Calculated properties

According to GGA-PBEsol, a (001)-oriented surface of MoAl₁₂ (Im3̄) (7.5 Å thick film) has a surface energy of 1.29 J/m².
According to PW91, a (0001)-oriented surface of Cu₃Ga (P6₃/mmc) (8.5 Å thick film) has a surface energy of 1.35 J/m².